Calculated properties

Compound & Symmetry & Case & Functional & Remark & Result & measured \\
\hline
(101) bct Sn surface & I4/mmm & 7.7 Å film & LDA & doubtful: it includes the strain energy of another functional's geometry & γ$_{surf}$ 0.48 J m-2 & Sn (phase not stated): mean surface energy 0.685 J/m² (at high temperature, zero creep) \\
ceria (CeO2) & Fm-3m & (111) surface, 15.6 Å film & r²SCAN & - & γ$_{surf}$ 0.86 J m-2 & CeO2 (Fm-3m): mean surface energy 1.16 J/m² (surface enthalpy, anhydrous surface, averaged over facets, calorimetry on nanoparticles) \\
(100) ZnO surface & Pbca & 8.2 Å film & GGA-PBEsol & - & E$_{vac}$ − E$_{CBM}$ 4.43 eV & ZnO (P63mc): electron affinity 4.2 eV \\
Sc$_{2}$ZrIr$_{9}$ & P4/mmm & neutral iridium vacancy (site 3 of 4), 24-atom cell, from the pure elements & r2SCAN+D3(BJ)+SOC & doubtful: it includes the strain energy of another functional's geometry & energy of formation 2.75 eV & - \\